Computed values

transition-state theory on ωB97M-V//r2SCAN+rVV10 predicts that the reaction Ru(C6H6)(chd·H)* + H2 → RuH(C6H6)* + chd·H2 on amorphous HfO2 with 6.7 OH per nm², carrying the product of O-H* + Ru(C6H6)(chd) → O-Ru(C6H6)(chd·H)* (1.19 nm² cell, gas at 10 Pa) (remark: not checked against measurements; a lower path may exist; one patch of a glass that a learned potential made; other bonds change too) has an activation energy for reaction out of the adsorbed state from the Arrhenius equation at 250 °C of 0.69 eV, a common logarithm of the forward reaction rate coefficient (per second, from the adsorbed state) at 250 °C of 4.4, a log kb (base 10, backward reaction, s⁻¹) at 250 °C of 9.9 and a log10 of the reactive sticking coefficient at 250 °C of -7.9.
transition-state theory on r2SCAN+rVV10 gives HfI4 adsorbed on a full inhibitor layer of bis(dimethylamino)dimethylsilane (bound by SiMe2(NMe2)2 → SiC6H17N2* + ½ H2; 1.9 per nm²), less one molecule per cell, on Ru (0001), bare (lateral cell area 1.57 nm², under 10 Pa of gas) (remark: not checked against measurements; with estimated vibrations) a log10(θ) at adsorption-desorption equilibrium for the intact molecule, 250 °C, reactions ignored of 0.0.